formula, system, method, remark, segregation energy from a substitutional site in bulk Mo (negative if bound) [eV]
bcc Mo Σ5 (001) twist grain boundary containing Ni, "solute swapped for a Mo atom 0.4 Å from the plane of the boundary, one per 0.99 nm² of boundary area", r2SCAN meta-GGA, this method missed its lab check, -1.27